Relaxed structures from a DFT study of these cases:
- an O vacancy with added H near the interface of amorphous Al2O3 on amorphous SiO2
- an O vacancy near the interface of amorphous Al2O3 on amorphous SiO2

They can include metastable forms and reference structures, such as a clean host or a free molecule. Learned potentials proposed many of the starting structures, and made any amorphous part.

A periodic cell (Al52HO147Si35, charge +3), relaxed in r2SCAN:
235
Lattice="11 0 0 0 11 0 0 0 24.3453" pbc="T T T"
Al 2.41 8.3 0.03
Al 5.367 0.983 0.118
Al 2.536 2.903 0.149
O 2.905 6.299 0.19
Si 7.143 7.371 0.228
O 4.211 8.653 0.342
O 1.102 1.931 0.381
Si 8.943 5.117 0.411
O 4.107 2.159 0.534
Al 6.054 4.774 0.579
O 2.367 10.211 0.589
Al 0.897 0.184 0.698
Al 10.57 2.788 0.817
O 9.48 1.523 1.119
O 7.705 4.309 1.176
O 6.098 6.502 1.183
Al 9.866 7.714 1.189
O 8.108 8.258 1.235
Al 3.839 9.977 1.561
O 5.132 0.164 1.729
O 9.581 5.991 1.669
O 1.879 7.908 1.697
O 2.668 3.719 1.803
Al 2.416 6.228 1.93
O 5.481 4.101 2.104
Al 4.205 2.944 2.189
O 10.96 3.52 2.395
Al 8.518 1.222 2.471
O 10.515 8.524 2.545
O 0.632 10.846 2.457
O 7.502 10.804 2.727
Al 7.421 9.062 2.778
Al 1.268 9.169 2.794
Al 5.475 6.732 2.902
Al 7.157 4.064 2.992
Al 10.368 5.106 3.011
O 5.826 8.421 2.982
O 7.12 2.231 3.102
O 1.246 5.501 3.067
O 3.073 9.852 3.147
Al 5.953 0.828 3.21
Al 1.541 3.639 3.243
O 3.737 6.368 3.174
O 4.445 1.976 3.649
O 8.784 4.256 3.783
Al 0.327 0.851 3.852
O 9.61 1.324 3.884
O 1.684 1.951 3.938
O 6.418 5.598 3.987
O 8.393 8.419 4.085
O 10.098 6.289 4.287
Al 10.192 8.02 4.264
O 2.807 4.009 4.516
O 0.96 8.573 4.458
Al 3.878 10.295 4.62
Al 3.046 5.72 4.733
O 5.567 10.821 4.652
Al 3.205 2.307 5.01
Al 9.355 2.473 5.201
O 10.868 3.375 5.271
Al 9.104 5.257 5.334
O 0.255 10.872 5.404
O 3.054 0.532 5.636
O 3.569 8.837 5.602
Al 6.195 5.969 5.787
Al 7.869 8.256 5.776
O 4.378 5.733 5.883
Al 1.887 8.327 5.873
O 1.944 6.587 5.984
O 8.021 6.436 6.118
O 7.948 10.067 6.124
Al 6.504 0.098 6.16
O 8.475 3.719 6.19
O 6.105 7.769 6.168
O 9.827 8.394 6.171
Al 9.683 10.439 6.319
Al 1.602 0.098 6.509
O 6.55 1.741 6.543
O 9.492 1.267 6.571
O 10.351 5.551 6.707
O 3.519 2.977 6.895
Al 10.853 3.913 6.892
Al 4.755 8.616 6.861
Al 7.11 3.211 7.139
O 6.09 4.644 7.106
O 1.661 9.476 7.309
O 5.622 10.101 7.267
Al 4.291 4.631 7.367
Al 9.743 6.987 7.548
O 1.388 4.207 7.633
Al 1.603 5.945 7.606
O 1.187 1.348 7.669
Al 2.237 2.745 8.148
O 9.978 10.504 8.145
Al 10.413 1.282 8.163
O 10.152 3.049 8.303
O 3.232 5.888 8.328
O 0.405 7.058 8.426
O 8.59 8.135 8.484
O 4.02 8.82 8.495
O 8.908 5.764 8.861
Al 2.412 9.318 8.941
O 7.456 3.304 8.957
Al 5.643 9.775 8.987
Al 8.696 9.772 9.05
O 4.455 4.042 9.23
Al 9.076 4.069 9.213
Al 7.665 6.896 9.433
O 7.295 10.754 9.382
O 6.219 8.197 9.67
O 4.942 0.197 9.802
Al 6.073 3.994 9.847
O 1.887 2.673 9.912
O 2.364 10.715 10.037
Al 3.36 5.243 10.06
O 10.775 0.863 10.18
O 6.447 5.68 10.21
Al 0.649 6.91 10.175
O 2.027 8.084 10.24
O 1.52 5.38 10.256
Al 6.478 0.861 10.557
Al 1.578 1.169 10.803
O 9.761 3.791 10.805
O 9.206 9.793 10.902
O 5.933 2.595 11.092
O 4.133 6.665 11.082
Al 5.939 7.187 11.127
Al 3.926 10.709 11.141
O 7.95 7.357 11.156
Si 9.707 0.347 11.293
O 8.436 1.464 11.295
Al 1.305 3.906 11.348
O 10.524 7.563 11.297
Si 3.001 7.794 11.554
O 3.12 4.139 11.712
Si 9.164 8.222 11.734
Si 8.898 3.08 11.93
O 3.877 9.1 11.856
O 5.853 0.013 12.008
O 3.032 0.848 12.118
O 0.909 2.243 12.213
O 7.604 3.96 12.295
Si 6.261 3.143 12.659
O 0.683 4.88 12.681
O 2.041 7.228 12.684
O 10.367 0.316 12.754
O 6.099 8.063 12.836
H 5.247 8.553 12.914
O 5.189 4.178 13.223
O 9.608 2.776 13.306
Si 3.556 4.063 13.293
O 8.743 8.538 13.254
Si 10.855 1.775 13.404
Si 6.045 0.367 13.583
O 6.604 1.894 13.618
Si 1.456 5.948 13.581
Si 3.201 1.035 13.755
O 3.213 2.632 13.984
Si 7.295 8.657 13.982
O 2.851 5.243 14.126
O 4.584 0.347 14.234
O 6.988 10.231 14.211
O 2.065 0.183 14.486
O 0.487 6.558 14.687
O 0.148 1.685 14.954
O 7.144 7.822 15.303
Si 1.078 0.588 15.732
Si 10.895 6.555 16.198
O 0.245 10.348 16.256
O 9.717 5.458 16.404
O 10.256 8.014 16.505
O 1.915 1.3 16.863
Si 6.877 7.871 16.942
O 1.131 6.244 17.164
O 5.373 7.348 17.165
Si 10.66 9.318 17.376
O 7.106 9.438 17.363
O 8.141 1.183 17.648
O 1.745 3.733 17.634
O 7.754 6.708 17.609
Si 8.814 5.497 17.772
O 3.193 8.352 17.914
O 8.171 3.999 17.966
Si 1.905 2.237 18.18
Si 1.868 5.245 18.188
O 3.42 5.711 18.175
O 9.443 9.989 18.163
Si 7.965 10.609 18.175
Si 4.208 7.131 18.252
O 0.704 8.911 18.509
Si 7.984 2.518 18.639
O 3.317 2.013 18.929
O 9.766 6.041 18.962
Si 2.211 8.986 19.029
O 0.748 1.748 19.222
O 6.496 2.281 19.267
O 2.598 10.516 19.263
O 1.141 5.255 19.64
O 7.276 10.78 19.634
O 4.744 7.238 19.793
O 9.034 2.424 19.889
Si 3.319 0.766 19.974
Si 6.306 0.962 20.216
O 4.818 0.37 20.282
Si 10.701 5.724 20.254
O 2.379 8.086 20.359
Si 0.775 1.364 20.823
Si 3.719 7.483 21.039
O 9.781 4.683 21.067
O 10.936 0.052 21.221
O 2.354 1.184 21.229
Si 9.581 3.124 21.262
O 0.017 6.839 21.338
O 0.05 2.547 21.643
O 6.587 1.383 21.723
O 3.438 6.159 21.908
O 4.351 8.597 22.021
O 9.893 8.933 22.144
O 8.55 2.863 22.48
Si 10.087 10.486 22.5
Si 0.011 7.839 22.591
O 8.666 0.229 22.694
Si 7.722 1.521 22.851
O 1.518 8.316 22.926
O 2.518 4.041 23.243
Si 3.472 5.325 23.286
Si 5.075 9.116 23.332
O 5.123 10.69 23.382
O 6.491 8.335 23.501
O 4.993 4.859 23.618
O 8.008 6.165 23.885
O 10.838 10.52 23.912
O 10.487 7.273 24.022
O 6.912 1.703 24.244
O 10.067 4.162 24.212

A periodic cell (Al52HO147Si35, charge +1), relaxed in r2SCAN:
235
Lattice="11 0 0 0 11 0 0 0 24.3453" pbc="T T T"
Al 5.356 0.967 0.131
Al 2.379 8.35 0.054
Al 2.494 2.87 0.16
O 2.853 6.299 0.208
Si 7.122 7.383 0.249
O 1.045 1.907 0.384
Si 8.904 5.119 0.42
O 4.186 8.658 0.364
O 4.07 2.121 0.52
Al 5.991 4.781 0.573
O 2.374 10.242 0.613
Al 0.875 0.167 0.767
Al 10.518 2.771 0.853
O 7.649 4.322 1.148
O 9.442 1.501 1.192
O 6.055 6.51 1.171
Al 9.851 7.724 1.24
O 8.086 8.266 1.264
Al 3.834 9.968 1.615
O 5.141 0.148 1.74
O 9.565 5.995 1.658
O 1.842 7.936 1.702
O 2.626 3.66 1.796
Al 2.373 6.256 1.945
O 5.435 4.069 2.07
Al 4.171 2.912 2.187
O 10.925 3.516 2.404
O 0.624 10.801 2.518
Al 8.509 1.23 2.579
O 10.511 8.484 2.622
Al 7.415 9.054 2.844
O 7.498 10.798 2.797
Al 5.422 6.733 2.903
Al 1.259 9.127 2.887
Al 7.135 4.076 2.992
Al 10.32 5.105 3.02
O 1.211 5.495 3.033
O 5.808 8.417 2.984
O 7.087 2.234 3.113
Al 1.506 3.624 3.237
O 3.68 6.39 3.179
O 3.077 9.796 3.194
Al 5.929 0.817 3.263
O 4.42 1.942 3.635
O 8.761 4.332 3.715
Al 0.323 0.797 3.931
O 1.647 1.93 3.932
O 6.376 5.582 3.906
O 9.616 1.319 3.977
O 8.399 8.393 4.127
O 10.157 6.241 4.343
Al 10.195 7.966 4.356
O 2.758 3.999 4.473
O 0.981 8.5 4.54
Al 3.875 10.197 4.7
O 5.551 10.775 4.687
Al 2.978 5.707 4.764
Al 3.176 2.268 4.989
Al 9.434 2.386 5.378
O 10.877 3.379 5.362
Al 9.134 5.177 5.369
O 0.247 10.831 5.479
O 3.008 0.459 5.614
Al 6.212 5.918 5.724
O 3.552 8.747 5.681
O 4.4 5.66 5.754
Al 7.877 8.181 5.822
O 7.98 6.363 5.983
Al 1.862 8.264 6.003
O 8.41 3.63 6.099
O 1.97 6.537 6.197
O 6.094 7.692 6.225
O 7.974 10.005 6.173
Al 6.489 10.981 6.228
O 9.841 8.308 6.253
Al 9.691 10.419 6.467
Al 1.61 0.075 6.594
O 6.568 1.62 6.603
O 9.54 1.244 6.721
O 3.606 2.885 6.69
O 10.299 5.498 6.772
Al 0.039 3.962 6.978
O 6.111 4.566 6.984
Al 4.71 8.461 6.972
Al 7.103 3.133 7.114
Al 4.355 4.538 7.202
O 5.585 9.961 7.289
O 1.655 9.444 7.405
O 1.633 4.201 7.608
O 1.297 1.412 7.683
Al 9.867 6.933 7.685
Al 1.892 5.907 7.961
Al 2.548 2.751 8.175
O 3.675 5.955 8.244
O 10.105 10.518 8.232
Al 10.54 1.337 8.297
O 10.207 3.135 8.355
O 0.443 6.878 8.646
O 3.979 8.773 8.615
O 8.665 5.713 8.728
O 8.83 8.135 8.653
O 7.388 3.262 8.92
O 4.306 3.689 8.979
Al 5.683 9.655 9.029
Al 2.381 9.326 9.077
Al 8.989 4.059 9.242
Al 8.93 9.757 9.278
Al 7.706 7.01 9.389
O 7.314 10.391 9.399
O 6.207 7.948 9.64
O 5.061 0.237 9.683
Al 5.894 3.68 9.806
O 2.02 2.683 9.881
O 1.944 5.371 9.906
Al 3.854 5.357 9.996
O 2.405 10.824 9.998
O 10.881 1.085 10.19
O 5.716 5.333 10.359
Al 0.771 6.678 10.443
O 1.879 8.137 10.445
Al 6.676 0.723 10.499
Al 1.618 1.254 10.81
O 9.721 4.206 10.825
O 8.324 1.258 10.87
O 9.608 9.924 10.916
O 6.011 2.52 11.149
Al 1.654 3.986 11.113
O 7.795 6.777 11.135
Al 4.039 10.879 11.066
Si 9.697 0.529 11.221
O 4.015 6.814 11.152
Al 5.864 6.998 11.219
H 10.194 8.489 11.24
O 10.327 7.48 11.345
O 3.354 4.141 11.672
Si 3.028 8.001 11.67
O 3.853 9.319 11.757
O 5.821 0.005 11.913
O 3.053 0.952 12.082
O 0.946 5.511 12.064
O 1.014 2.578 12.155
Si 9.008 6.83 12.24
Si 9.208 4.521 12.334
O 7.66 4.073 12.487
O 10.178 0.901 12.717
Si 6.456 3.045 12.677
O 6.026 7.763 12.789
O 2.214 7.57 12.995
Si 10.863 2.265 13.305
Si 3.68 3.99 13.269
O 8.601 7.937 13.334
O 10.006 3.622 13.411
O 5.295 3.959 13.357
Si 6.123 0.245 13.483
Si 1.604 6.132 13.461
O 6.821 1.729 13.557
Si 3.261 1.042 13.723
Si 7.077 8.373 13.834
O 3.195 2.629 14.016
O 2.823 5.182 13.977
O 7.014 10.013 13.999
O 4.664 0.381 14.174
O 2.098 0.204 14.445
O 0.445 6.351 14.546
O 0.241 1.908 14.821
O 6.913 7.765 15.302
Si 1.028 0.699 15.569
Si 10.911 6.535 16.081
O 0.113 10.484 16.064
O 10.376 8.045 16.311
O 9.694 5.503 16.368
O 1.82 1.288 16.817
Si 6.793 7.886 16.903
O 1.132 6.226 17.071
Si 10.652 9.39 17.176
O 5.349 7.292 17.282
O 7.003 9.47 17.312
O 8.13 1.215 17.582
O 1.644 3.723 17.628
O 7.767 6.791 17.581
Si 8.799 5.566 17.739
O 8.176 4.051 17.945
O 3.142 8.308 17.916
O 9.385 9.956 17.976
Si 1.842 2.213 18.125
Si 1.814 5.238 18.149
Si 7.928 10.62 18.063
O 3.372 5.67 18.184
Si 4.147 7.095 18.302
O 0.696 9.053 18.346
Si 7.992 2.548 18.579
O 3.279 2.023 18.846
O 9.749 6.112 18.936
Si 2.162 9.019 18.978
O 0.726 1.703 19.205
O 6.509 2.313 19.226
O 2.619 10.523 19.237
O 1.093 5.306 19.604
O 7.292 10.799 19.551
O 9.045 2.43 19.826
Si 3.321 0.797 19.912
O 4.617 7.218 19.858
Si 6.326 0.974 20.149
O 4.827 0.415 20.204
Si 10.659 5.762 20.236
O 2.266 8.146 20.343
Si 0.789 1.389 20.817
O 9.722 4.701 21.004
Si 3.575 7.51 21.076
O 2.379 1.229 21.183
Si 9.569 3.136 21.206
O 10.98 0.09 21.303
O 10.979 6.824 21.376
O 0.058 2.606 21.581
O 6.614 1.343 21.663
O 3.286 6.176 21.93
O 4.266 8.594 22.058
O 9.905 8.96 22.13
O 8.542 2.855 22.419
Si 10.101 10.498 22.55
Si 10.997 7.854 22.612
O 8.682 0.244 22.725
Si 7.71 1.522 22.82
O 1.512 8.327 22.928
O 2.475 4.024 23.263
Si 3.4 5.331 23.303
Si 5.04 9.11 23.348
O 5.121 10.683 23.373
O 6.46 8.331 23.507
O 4.941 4.895 23.593
O 8.006 6.198 23.888
O 10.82 10.479 23.98
O 10.476 7.334 24.054
O 6.873 1.726 24.186
O 10.007 4.134 24.224

A periodic cell (Al52HO147Si35, charge +1), relaxed in r2SCAN:
235
Lattice="11 0 0 0 11 0 0 0 24.3453" pbc="T T T"
Al 2.386 8.415 0.027
Al 5.36 1.008 0.121
Al 2.502 2.912 0.125
O 2.874 6.35 0.18
Si 7.129 7.423 0.221
O 4.191 8.718 0.344
O 1.046 1.958 0.355
Si 8.908 5.166 0.4
O 4.078 2.165 0.496
Al 6.004 4.818 0.564
O 2.368 10.3 0.589
Al 0.863 0.222 0.745
Al 10.523 2.82 0.834
O 7.66 4.358 1.128
O 9.456 1.541 1.175
O 6.075 6.548 1.158
Al 9.851 7.772 1.206
O 8.092 8.32 1.222
O 9.547 6.051 1.642
Al 3.829 10.024 1.592
O 5.138 0.197 1.728
O 1.865 8 1.681
O 2.643 3.709 1.754
Al 2.387 6.319 1.909
O 5.445 4.115 2.064
Al 4.178 2.954 2.164
O 10.924 3.554 2.394
O 0.612 10.87 2.498
Al 8.513 1.271 2.557
O 10.515 8.536 2.581
Al 7.418 9.099 2.804
Al 1.255 9.2 2.849
O 7.498 10.841 2.77
Al 5.449 6.779 2.889
Al 7.142 4.112 2.979
Al 10.328 5.158 2.981
O 1.209 5.544 2.961
O 5.812 8.466 2.951
O 7.092 2.277 3.094
O 3.704 6.436 3.147
Al 5.934 0.865 3.244
Al 1.526 3.681 3.18
O 3.067 9.876 3.168
O 4.422 1.994 3.62
O 8.767 4.386 3.688
Al 0.318 0.875 3.917
O 1.661 1.992 3.884
O 6.381 5.62 3.918
O 9.594 1.35 3.97
O 8.392 8.395 4.072
O 10.17 6.276 4.322
Al 10.197 8.005 4.307
O 2.772 4.061 4.426
O 0.967 8.577 4.496
Al 3.037 5.755 4.717
Al 3.87 10.288 4.666
O 5.554 10.834 4.67
Al 3.162 2.333 4.97
Al 9.134 5.191 5.332
Al 9.406 2.356 5.415
O 10.886 3.276 5.422
O 0.243 10.901 5.464
O 3.001 0.532 5.598
O 3.565 8.807 5.609
Al 6.221 5.944 5.738
O 4.399 5.713 5.794
Al 7.88 8.221 5.77
Al 1.877 8.344 5.934
O 8.017 6.397 6.023
O 1.985 6.595 6.046
O 8.39 3.65 6.073
O 6.106 7.728 6.148
O 7.975 10.034 6.113
Al 6.503 0.029 6.211
O 9.838 8.343 6.187
Al 9.694 10.418 6.457
Al 1.599 0.15 6.578
O 6.551 1.668 6.601
O 3.534 2.96 6.684
O 10.328 5.473 6.71
O 9.485 1.223 6.757
Al 4.731 8.522 6.883
Al 10.978 3.906 7.021
O 6.096 4.604 7.013
Al 7.102 3.171 7.139
Al 4.332 4.557 7.231
O 1.69 9.504 7.344
O 5.605 9.991 7.256
Al 9.814 6.917 7.562
O 1.274 1.446 7.71
O 1.544 4.228 7.69
Al 1.828 5.946 7.714
Al 2.52 2.795 8.227
O 10.126 10.475 8.213
Al 10.511 1.302 8.335
O 3.508 5.894 8.292
O 10.142 3.096 8.384
O 0.487 6.965 8.419
O 4 8.744 8.531
O 8.839 8.103 8.584
O 8.725 5.671 8.721
O 7.341 3.283 8.949
O 4.234 3.656 8.988
Al 2.429 9.379 9.004
Al 5.711 9.603 8.992
Al 8.968 4.021 9.319
Al 8.958 9.705 9.281
O 7.329 10.348 9.347
Al 7.754 6.978 9.37
O 6.23 7.888 9.599
O 5.06 0.148 9.675
Al 5.824 3.633 9.837
O 1.975 2.698 9.938
O 2.431 10.85 9.963
Al 3.726 5.341 10.06
O 10.853 1.043 10.2
O 1.761 5.43 10.222
Al 0.706 6.869 10.164
O 1.88 8.208 10.341
O 5.614 5.272 10.394
Al 6.672 0.645 10.481
Al 1.587 1.223 10.822
O 8.29 1.252 10.856
O 9.723 4.09 10.893
O 9.541 9.895 10.905
O 5.917 2.416 11.133
O 7.808 6.693 11.094
O 4.001 6.849 11.084
Al 4.034 10.843 11.074
Si 9.644 0.466 11.217
Al 1.582 3.917 11.239
Al 5.866 6.938 11.186
O 10.458 6.982 11.357
Si 2.973 7.982 11.613
O 3.296 4.132 11.777
O 3.751 9.314 11.821
O 5.815 10.904 11.895
O 3.053 0.936 12.085
O 0.946 2.463 12.198
H 0.231 5.707 12.228
Si 9.055 6.726 12.178
O 7.554 3.992 12.376
Si 9.108 4.406 12.374
Si 6.42 2.914 12.65
O 0.917 5.111 12.625
O 10.109 0.791 12.731
O 6.042 7.678 12.768
O 2.155 7.414 12.882
Si 10.771 2.149 13.328
O 8.635 7.843 13.273
O 5.298 3.803 13.408
Si 3.701 3.93 13.351
Si 6.124 0.147 13.464
O 6.852 1.616 13.517
O 9.824 3.441 13.455
Si 3.247 0.999 13.727
Si 1.763 6.083 13.711
Si 7.124 8.277 13.796
O 7.012 9.917 13.978
O 3.133 2.584 14.061
O 4.666 0.349 14.155
O 3.037 5.197 14.15
O 2.096 0.152 14.462
O 0.198 1.831 14.839
O 0.663 6.456 14.789
O 6.976 7.701 15.288
Si 1.038 0.669 15.588
O 0.137 10.47 16.139
Si 10.961 6.574 16.25
O 9.765 5.495 16.423
O 10.344 8.052 16.436
O 1.856 1.316 16.794
Si 6.83 7.85 16.886
O 1.128 6.292 17.306
O 5.372 7.267 17.26
O 7.046 9.436 17.306
Si 10.652 9.41 17.264
O 8.129 1.201 17.601
O 7.789 6.761 17.599
O 1.667 3.742 17.656
Si 8.825 5.54 17.765
O 8.19 4.031 17.939
O 3.16 8.285 17.892
Si 1.855 2.216 18.118
O 9.396 9.981 18.075
Si 7.921 10.608 18.088
Si 1.841 5.223 18.273
O 3.401 5.661 18.284
Si 4.184 7.093 18.304
O 0.713 9.073 18.413
Si 7.996 2.539 18.587
O 3.279 2.032 18.867
O 9.764 6.063 18.982
Si 2.204 9.012 18.966
O 0.726 1.671 19.171
O 6.508 2.32 19.224
O 2.696 10.509 19.196
O 7.249 10.795 19.56
O 1.101 5.203 19.719
O 9.041 2.444 19.847
O 4.684 7.277 19.847
Si 3.323 0.793 19.917
Si 6.323 0.996 20.166
O 4.823 0.456 20.272
Si 10.663 5.726 20.291
O 2.305 8.139 20.329
Si 0.77 1.385 20.788
O 9.689 4.712 21.083
Si 3.629 7.542 21.059
O 2.346 1.175 21.175
Si 9.588 3.135 21.225
O 10.893 0.135 21.287
O 0.003 6.827 21.384
O 0.105 2.647 21.534
O 6.646 1.402 21.665
O 3.345 6.209 21.909
O 4.276 8.65 22.04
O 9.911 8.96 22.12
O 8.632 2.792 22.477
Si 10.068 10.5 22.546
Si 0.019 7.873 22.6
O 8.618 0.172 22.764
Si 7.723 1.506 22.845
O 1.525 8.375 22.901
O 2.489 4.071 23.234
Si 3.423 5.371 23.286
Si 5.051 9.16 23.329
O 5.141 10.732 23.354
O 6.459 8.363 23.479
O 4.957 4.921 23.586
O 8.013 6.239 23.861
O 10.511 7.352 24.046
O 10.818 10.509 23.962
O 6.886 1.75 24.203
O 10.027 4.194 24.216

A periodic cell (Al52HO147Si35, charge +1), relaxed in r2SCAN:
235
Lattice="11 0 0 0 11 0 0 0 24.3453" pbc="T T T"
Al 2.381 8.4 0.027
Al 5.357 0.995 0.118
Al 2.5 2.899 0.128
O 2.867 6.333 0.177
Si 7.131 7.41 0.226
O 4.188 8.696 0.345
O 1.047 1.944 0.37
Si 8.911 5.151 0.406
O 4.073 2.15 0.501
Al 6.005 4.803 0.562
O 2.371 10.284 0.598
Al 0.868 0.207 0.758
Al 10.523 2.806 0.846
O 7.661 4.347 1.138
O 9.456 1.531 1.193
O 6.07 6.534 1.152
Al 9.858 7.754 1.209
O 8.097 8.301 1.231
Al 3.835 10.005 1.594
O 5.142 0.182 1.726
O 9.555 6.032 1.652
O 1.855 7.981 1.678
O 2.638 3.7 1.759
Al 2.381 6.3 1.906
O 5.443 4.099 2.061
Al 4.175 2.942 2.166
O 10.923 3.549 2.403
O 0.614 10.852 2.511
Al 8.513 1.262 2.574
O 10.518 8.515 2.589
Al 7.422 9.086 2.81
O 7.502 10.83 2.781
Al 5.438 6.769 2.878
O 5.816 8.452 2.945
Al 1.258 9.179 2.855
Al 7.138 4.103 2.982
Al 10.322 5.144 3.002
O 1.214 5.537 2.987
O 7.089 2.266 3.1
O 3.695 6.429 3.141
Al 5.931 0.851 3.244
Al 1.524 3.67 3.19
O 3.069 9.851 3.169
O 4.417 1.978 3.621
O 8.76 4.37 3.714
Al 0.318 0.858 3.926
O 1.652 1.983 3.901
O 6.372 5.615 3.904
O 9.599 1.348 3.987
O 8.399 8.395 4.087
O 10.169 6.264 4.341
Al 10.2 7.994 4.317
O 2.771 4.05 4.432
O 0.97 8.568 4.509
Al 3.005 5.755 4.712
Al 3.862 10.271 4.669
O 5.548 10.8 4.657
Al 3.164 2.324 4.976
Al 9.411 2.371 5.421
O 10.879 3.313 5.425
Al 9.124 5.193 5.355
O 0.246 10.898 5.481
O 3.004 0.524 5.602
O 3.56 8.805 5.632
Al 6.201 5.956 5.718
O 4.384 5.72 5.768
Al 7.878 8.21 5.783
O 7.987 6.391 6.001
Al 1.871 8.336 5.956
O 8.395 3.65 6.113
O 1.973 6.59 6.082
O 7.986 10.027 6.123
Al 6.504 0.006 6.184
O 6.096 7.738 6.162
O 9.85 8.336 6.205
O 6.538 1.657 6.508
Al 9.7 10.424 6.466
Al 1.608 0.151 6.592
O 3.537 2.955 6.686
O 9.494 1.234 6.765
O 10.294 5.487 6.752
Al 4.729 8.533 6.909
Al 0.002 3.938 7.021
O 6.078 4.601 6.977
Al 7.043 3.152 7.08
Al 4.32 4.569 7.207
O 5.614 10.005 7.268
O 1.69 9.509 7.362
Al 9.864 6.965 7.595
O 1.28 1.455 7.721
O 1.567 4.244 7.689
Al 1.861 5.963 7.781
Al 2.534 2.811 8.248
O 10.137 10.489 8.226
Al 10.52 1.31 8.33
O 3.568 5.924 8.275
O 10.151 3.118 8.394
O 0.504 6.966 8.459
O 8.828 8.124 8.584
O 4.01 8.779 8.556
O 8.691 5.694 8.746
O 7.291 3.25 8.899
O 4.227 3.66 8.979
Al 2.428 9.39 9.025
Al 5.719 9.643 9.007
Al 8.875 4.032 9.171
Al 8.96 9.723 9.287
Al 7.749 7.014 9.398
O 7.342 10.401 9.359
O 6.244 7.942 9.632
O 5.064 0.179 9.707
Al 5.799 3.645 9.836
O 1.963 2.727 9.955
O 2.424 10.865 9.986
Al 3.757 5.38 10.055
O 10.823 1.11 10.223
O 1.84 5.442 10.157
Al 0.741 6.852 10.229
O 1.902 8.216 10.334
O 5.637 5.301 10.36
Al 6.681 0.68 10.513
Al 1.608 1.246 10.841
O 8.305 1.278 10.909
H 10.076 3.068 10.861
O 9.64 3.944 10.852
O 9.545 9.905 10.91
O 7.782 6.67 11.117
O 4.023 6.874 11.104
Al 4.044 10.842 11.11
O 5.971 2.475 11.162
Al 5.871 6.966 11.207
O 10.35 7.1 11.185
Si 9.646 0.459 11.251
Al 1.662 3.971 11.287
Si 2.961 7.986 11.634
O 3.391 4.137 11.748
O 3.729 9.325 11.869
O 5.83 10.934 11.921
O 3.09 0.966 12.097
Si 9.091 6.786 12.128
O 0.952 2.426 12.194
O 7.608 4.058 12.457
Si 9.164 4.479 12.483
O 0.877 5.01 12.505
Si 6.45 2.981 12.689
O 10.13 0.77 12.762
O 2.052 7.375 12.804
O 6.058 7.735 12.771
O 8.657 7.854 13.262
Si 10.819 2.118 13.362
O 9.857 3.405 13.446
O 5.324 3.868 13.439
Si 3.717 3.996 13.355
Si 6.156 0.188 13.487
O 6.878 1.663 13.534
Si 1.61 5.983 13.553
Si 3.285 1.045 13.74
Si 7.152 8.311 13.796
O 7.055 9.956 13.984
O 3.163 2.63 14.054
O 2.984 5.247 14.091
O 4.702 0.395 14.182
O 2.142 0.188 14.474
O 0.544 6.385 14.68
O 0.219 1.816 14.877
O 7.008 7.722 15.281
Si 1.076 0.651 15.613
O 0.192 10.424 16.122
Si 10.931 6.538 16.165
O 9.723 5.478 16.404
O 10.336 8.026 16.396
O 1.86 1.291 16.841
Si 6.832 7.865 16.877
O 1.122 6.259 17.201
O 5.364 7.304 17.233
Si 10.664 9.37 17.236
O 7.05 9.449 17.294
O 8.133 1.208 17.595
O 1.691 3.734 17.649
O 7.769 6.764 17.601
Si 8.808 5.544 17.758
O 3.169 8.331 17.907
O 8.171 4.036 17.954
O 9.412 9.983 18.027
Si 1.869 2.221 18.145
Si 7.938 10.61 18.071
Si 1.842 5.239 18.212
O 3.395 5.692 18.229
Si 4.182 7.119 18.283
O 0.699 9.019 18.408
Si 7.99 2.538 18.592
O 3.296 2.023 18.884
O 9.757 6.077 18.962
Si 2.184 9.011 18.985
O 0.739 1.715 19.215
O 6.506 2.3 19.232
O 2.62 10.521 19.254
O 7.277 10.782 19.551
O 1.111 5.253 19.666
O 9.042 2.437 19.845
O 4.683 7.262 19.832
Si 3.324 0.788 19.939
O 4.827 0.402 20.239
Si 6.324 0.963 20.157
Si 10.673 5.745 20.259
O 2.306 8.122 20.335
Si 0.789 1.387 20.823
O 9.732 4.705 21.053
Si 3.634 7.52 21.05
O 2.374 1.215 21.207
Si 9.574 3.138 21.223
O 10.967 0.09 21.3
O 10.991 6.842 21.365
O 0.061 2.6 21.596
O 6.626 1.351 21.665
O 3.347 6.188 21.904
O 4.283 8.622 22.04
O 9.893 8.963 22.144
O 8.554 2.857 22.442
Si 0.006 7.866 22.599
Si 10.094 10.503 22.552
O 8.675 0.242 22.739
Si 7.714 1.528 22.827
O 1.512 8.367 22.907
O 2.485 4.055 23.235
Si 3.421 5.354 23.283
Si 5.049 9.141 23.331
O 5.125 10.714 23.359
O 6.465 8.358 23.489
O 4.954 4.903 23.587
O 8.014 6.223 23.869
O 10.503 7.327 24.043
O 10.818 10.492 23.982
O 6.88 1.744 24.193
O 10.022 4.171 24.219
